Calculations on isopropoxodimethylaluminium adsorbed on a full inhibitor layer of (dimethylamino)trimethylsilane (bound by SiMe3(NMe2) → SiC5H14N* + ½ H2; 2.0 per nm²), less one molecule per cell, on W(110) (clean surface) (A = 1.48 nm² per cell) with r2SCAN+rVV10 yield a closest Al···W contact, Al of the molecule to W of the surface of 2.75 Å, a closest O···W contact, O of the molecule to W of the surface of 2.13 Å, a height of the precursor Al atom above the topmost heavy atom of the undisturbed layer of -2.5 Å and a net Bader charge of the adsorbed molecule of -0.09 e.